DFT results

| crystal | symmetry | system | theory | remark | result |
|---|---|---|---|---|---|
| BaSr2Ti3O9 | P-3m1 | Cl substituting for O (site 2 of 2), 1 in 18 | PBE0 | doubtful | net spin moment of the cell 0.500 μB; largest spin moment on one atom 0.120 μB |
| NaCuO2 | Cmcm | neutral Na interstitial, 32-atom cell | MS2 | doubtful: the moment doesn't fit the electron count, so bands are partly filled on this k-mesh | net spin moment of the cell 0.835 μB; largest spin moment on one atom 0.177 μB |
| cubic calcium fluoride (CaF₂) | Fm-3m | neutral fluorine vacancy (V_F), 24-atom cell | DFT (PBEsol) | - | net spin moment of the cell 1 μB; largest spin moment on one atom 0.028 μB |
| rhombohedral ordered InTe₀.₂₅Se₀.₂₅S₀.₅ | R3m | antimony substituting for tellurium (Sb_Te), 1 in 4 | PBE+D3(BJ) | doubtful: the moment doesn't fit the electron count, so bands are partly filled on this k-mesh | net spin moment of the cell 0.557 μB; largest spin moment on one atom 0.117 μB |
| hexagonal hafnium monocarbide (HfC) | P6₃mc | neutral carbon vacancy (V_C) (site 2 of 2), 32-atom cell | DFT (PBE) | doubtful: the moment doesn't fit the electron count, so bands are partly filled on this k-mesh | net spin moment of the cell 1.435 μB; largest spin moment on one atom 0.077 μB |
| trigonal ordered WS₀.₅Se₁.₅ | P3m1 | arsenic substituting for selenium (As_Se) (site 3 of 3), 8.33% As | HSE06 hybrid DFT | doubtful | net spin moment of the cell 0.500 μB; largest spin moment on one atom 0.087 μB |
| trigonal ordered MoS₁.₅Se₀.₅ | P-3m1 | phosphorus substituting for sulfur (P_S) (site 1 of 3), 1 in 18 | DFT-LDA | doubtful | net spin moment of the cell 0.000 μB; largest spin moment on one atom 0.000 μB |
| X1-lanthanum oxyorthosilicate | - | antimony substituting for silicon (Sb_Si), 1 in 4 | DFT (PBE) | - | net spin moment of the cell 1 μB; largest spin moment on one atom 0.243 μB |
| tetragonal InGa₂P₃ | I-4m2 | lead substituting for indium (Pb_In), 1 in 5 | DFT (PBEsol) | doubtful: the moment doesn't fit the electron count, so bands are partly filled on this k-mesh | net spin moment of the cell 0.630 μB; largest spin moment on one atom 0.060 μB |
| GaAlS3 | R-3 | Si substituting for Ga, 12.5% Si | DFT (PBEsol) | doubtful | net spin moment of the cell 0.248 μB; largest spin moment on one atom 0.046 μB |
| hexagonal H₄NF | P6₃mc | sulfur substituting for nitrogen (S_N), 1 in 6 | DFT (PBEsol) | doubtful | net spin moment of the cell 0.333 μB; largest spin moment on one atom 0.004 μB |
| tetragonal NaBiF₂Br₂ | P4mm | neutral sodium vacancy (V_Na), under +2% of biaxial strain in the (001) plane, 24-atom cell | DFT-LDA | doubtful | net spin moment of the cell 0.000 μB; largest spin moment on one atom 0.000 μB |
| cubic strontium chloride | - | neutral chlorine vacancy (V_Cl), 24-atom cell | PBE+D3 | doubtful | net spin moment of the cell 0.000 μB; largest spin moment on one atom 0.000 μB |
| NaLaTi2O6 | I-42m | Nb substituting for Ti, 12.5% Nb | r2SCAN meta-GGA | doubtful: the moment doesn't fit the electron count, so bands are partly filled on this k-mesh | net spin moment of the cell 0.530 μB; largest spin moment on one atom 0.072 μB |
| trigonal Ga₁₂SbTe₈Se₃ | P3 | far pair | PBE+D3(BJ) | doubtful | net spin moment of the cell 0.249 μB; largest spin moment on one atom 0.022 μB; interaction energy of the pair (negative for attraction) 0.158 eV |
| rhombohedral Li₄AgCl₅ | R-3m | mercury substituting for lithium (Hg_Li) (site 2 of 2), 1 in 12 | revPBE | doubtful | net spin moment of the cell 0.005 μB; largest spin moment on one atom 0.002 μB |
| cubic ordered Mg₀.₇₅Zn₀.₂₅O | Pm-3m | nitrogen substituting for oxygen (N_O) (next to 4 Mg and 2 Zn), 3.12% N | DFT-LDA | doubtful: the moment doesn't fit the electron count, so bands are partly filled on this k-mesh | net spin moment of the cell 0.629 μB; largest spin moment on one atom 0.264 μB |
| trigonal Ba₂SrHfTi₂O₉ | P3m1 | neutral interstitial strontium (Srᵢ), 30-atom cell | DFT (PBEsol) | - | net spin moment of the cell 0.000 μB; largest spin moment on one atom 0.000 μB |
| B-Ta2O5 | C2/c | N substituting for O (site 1 of 3), 10% N | DFT (PBEsol) | - | net spin moment of the cell 1 μB; largest spin moment on one atom 0.449 μB |
| trigonal ordered Hg₀.₅Zn₀.₅S₀.₅Se₀.₅ | P3m1 | antimony substituting for selenium (Sb_Se), 1 in 9 | DFT (PBEsol) | doubtful | net spin moment of the cell 0.499 μB; largest spin moment on one atom 0.087 μB |
| rhombohedral Mg₂TaMoO₆ | R3 | neutral magnesium-on-tantalum antisite (Mg_Ta), 40-atom cell | DFT (PBEsol) | not the ground state | net spin moment of the cell 8.999 μB; largest spin moment on one atom 2.262 μB |
| ReO3-type aluminium fluoride | - | neutral fluorine vacancy (V_F), 32-atom cell | vdW-DF-C09 | - | net spin moment of the cell 1 μB; largest spin moment on one atom 0.306 μB |
| Ge2Si5 | Imm2 | neutral Cu interstitial, 28-atom cell | HSE06 hybrid DFT | doubtful | net spin moment of the cell 0.000 μB; largest spin moment on one atom 0.000 μB |
| tetragonal Ba₄Zr₃SnO₁₂ | P4/mmm | neutral oxygen vacancy (V_O) (site 2 of 5), 40-atom cell | DFT (PBEsol) | - | net spin moment of the cell 0.081 μB; largest spin moment on one atom 0.007 μB |